Simulation summary

Task: estimate the r2SCAN+rVV10 result for C10H20CaN2O8S2 (P-1, #2) (remark: without LO-TO splitting).
Answer: highest Γ-point phonon frequency 3416 1/cm

Q: What does r2SCAN+rVV10 give for SiSeS (C2/m, #12) (remark: without LO-TO splitting)?
A: The highest Γ-point phonon frequency is 574 1/cm.